{"compound": "CaZrIr6Si4", "space_group": "P6/mmm", "system": "at 9 GPa", "method": "DFT (LDA)", "DOS near E_F (about ±0.4 eV) [states/eV per atom]": 0.344}
{"compound": "TiV2NbO8", "space_group": "Pmmm", "method": "RPBE", "DOS near E_F (about ±0.4 eV) [states/eV per atom]": 0.478, "electron spin polarization in an energy window around E_F [%]": 81.83, "maximum local spin moment [Bohr magnetons]": 1.094}
{"compound": "ordered MoVS3.5Se0.5", "space_group": "Pm", "system": "-2% uniaxial strain along [001]", "method": "r2SCAN+rVV10", "DOS near E_F (about ±0.4 eV) [states/eV per atom]": 0.186, "electron spin polarization in an energy window around E_F [%]": -41.55, "maximum local spin moment [Bohr magnetons]": 0.943}
{"compound": "Co2Ir2NiCu3", "space_group": "P1", "system": "+1.6% biaxial strain in the (001) plane", "method": "DFT-PBE", "DOS near E_F (about ±0.4 eV) [states/eV per atom]": 1.135, "electron spin polarization in an energy window around E_F [%]": -37.71, "maximum local spin moment [Bohr magnetons]": 1.848, "strain energy [meV per atom]": 7.594, "average in-plane stress (σ_xx + σ_yy)/2 (tensile > 0) [GPa]": 5.914}
{"compound": "CrC", "space_group": "Fm-3m", "method": "DFT-PBE", "DOS near E_F (about ±0.4 eV) [states/eV per atom]": 1.045}
{"compound": "ordered SnW0.5Mo0.5Se4", "space_group": "Imm2", "system": "+2.4% uniaxial strain along [001]", "method": "rev-vdW-DF2", "DOS near E_F (about ±0.4 eV) [states/eV per atom]": 0.305, "strain energy [meV per atom]": 3.673, "uniaxial stress (+ tensile, − compressive) [GPa]": 2.225}
{"compound": "Zr4C3Si", "space_group": "P63/mmc", "method": "r2SCAN+SOC", "remark": "doubtful", "DOS near E_F (about ±0.4 eV) [states/eV per atom]": 0.203}
{"compound": "HfNb3O8", "space_group": "Cm", "method": "DFT-PBEsol", "remark": "doubtful", "DOS near E_F (about ±0.4 eV) [states/eV per atom]": 0.391}
{"compound": "Au2Ag3In5Bi2", "space_group": "Cm", "method": "optB88-vdW", "DOS near E_F (about ±0.4 eV) [states/eV per atom]": 0.365}
{"compound": "ordered Mg0.5Cd0.5WO3", "space_group": "Pmn21", "system": "-2.4% biaxial strain in the (010) plane", "method": "DFT-PBEsol", "remark": "doubtful: the average over energy may be far from the value at the Fermi level itself, and can even change the other way", "DOS near E_F (about ±0.4 eV) [states/eV per atom]": 0.356}
{"compound": "As2AlB3N6", "space_group": "P3m1", "system": "at 2 GPa", "method": "PBEsol+D3(BJ)", "DOS near E_F (about ±0.4 eV) [states/eV per atom]": 0.186}
{"compound": "WMo2N3", "space_group": "P-3m1", "system": "-3% uniaxial strain along [1-100]", "method": "DFT-PBEsol", "DOS near E_F (about ±0.4 eV) [states/eV per atom]": 0.457, "strain energy [meV per atom]": 15.83, "uniaxial stress (+ tensile, − compressive) [GPa]": -17.18}
{"compound": "Ti3C2Si", "space_group": "P63/mmc", "method": "DFT (LDA)", "DOS near E_F (about ±0.4 eV) [states/eV per atom]": 0.314}
{"compound": "TaZr2SnSe3S5", "space_group": "P3m1", "method": "PBE+D3(BJ)", "DOS near E_F (about ±0.4 eV) [states/eV per atom]": 0.436}
{"compound": "gallium", "space_group": "R-3m", "method": "WC", "DOS near E_F (about ±0.4 eV) [states/eV per atom]": 0.273}
{"compound": "ordered W0.5Mo0.5As0.5P0.5", "space_group": "Pmm2", "method": "DFT-PBE", "DOS near E_F (about ±0.4 eV) [states/eV per atom]": 0.470}
{"compound": "Pt7PdGeSi7", "space_group": "Pm", "method": "DFT-PBEsol", "DOS near E_F (about ±0.4 eV) [states/eV per atom]": 0.266}
{"compound": "LaCoAl4", "space_group": "Pmma", "method": "DFT-PBEsol", "DOS near E_F (about ±0.4 eV) [states/eV per atom]": 0.305}
{"compound": "Ti2GaS4", "space_group": "Fd-3m", "system": "at 9 GPa", "method": "GFN1-xTB (tight binding)", "DOS near E_F (about ±0.4 eV) [states/eV per atom]": 1.730}
{"compound": "NbW3S8", "space_group": "Pmm2", "method": "DFT-r2SCAN", "DOS near E_F (about ±0.4 eV) [states/eV per atom]": 0.247}
{"compound": "TaWN2", "space_group": "Cm", "system": "+1.6% biaxial strain in the (001) plane", "method": "DFT-PBEsol", "DOS near E_F (about ±0.4 eV) [states/eV per atom]": 0.430, "strain energy [meV per atom]": 8.989, "average in-plane stress (σ_xx + σ_yy)/2 (tensile > 0) [GPa]": 7.705}
{"compound": "AgCuMn2As2", "space_group": "Pm", "system": "+1.5% uniaxial strain along [100], other dimensions held", "method": "DFT-PBE", "DOS near E_F (about ±0.4 eV) [states/eV per atom]": 0.450, "maximum local spin moment [Bohr magnetons]": 3.469, "strain energy [meV per atom]": 0.901, "uniaxial stress (+ tensile, − compressive) [GPa]": 1.491}
{"compound": "Sn2SiGeSe8", "space_group": "P-1", "system": "at 2 GPa", "method": "DFT-PBEsol", "DOS near E_F (about ±0.4 eV) [states/eV per atom]": 0.267}
{"compound": "Nb8Al2C3N3", "space_group": "P-3m1", "method": "PW91", "DOS near E_F (about ±0.4 eV) [states/eV per atom]": 0.413}
{"compound": "Pd4Au3Ag2In3", "space_group": "P-3m1", "method": "vdW-DF-cx", "DOS near E_F (about ±0.4 eV) [states/eV per atom]": 0.336}
{"compound": "WSi3O8", "space_group": "Cmmm", "method": "DFT-PBEsol", "DOS near E_F (about ±0.4 eV) [states/eV per atom]": 0.328}
{"compound": "Ti8C5", "space_group": "R-3m", "method": "DFT-PBE", "remark": "doubtful: the average over energy may be far from the value at the Fermi level itself, and can even change the other way", "DOS near E_F (about ±0.4 eV) [states/eV per atom]": 0.506}
{"compound": "TaNbVN3", "space_group": "P-6m2", "system": "P-6m2 order with 0% unlike pairs", "method": "revPBE", "DOS near E_F (about ±0.4 eV) [states/eV per atom]": 0.160}
{"compound": "TaNb3O8", "space_group": "Pmmm", "system": "+1% biaxial strain in the (010) plane", "method": "WC", "DOS near E_F (about ±0.4 eV) [states/eV per atom]": 0.486}
{"compound": "Ag9InSnBi", "space_group": "P3m1", "method": "MS2", "DOS near E_F (about ±0.4 eV) [states/eV per atom]": 0.323}
{"compound": "Fe2PdNi9", "space_group": "Cmmm", "method": "DFT (LDA)", "DOS near E_F (about ±0.4 eV) [states/eV per atom]": 1.146, "electron spin polarization in an energy window around E_F [%]": -43.24, "maximum local spin moment [Bohr magnetons]": 2.707}
{"compound": "Al3B3N5P", "space_group": "P3m1", "method": "TPSS", "DOS near E_F (about ±0.4 eV) [states/eV per atom]": 0.062}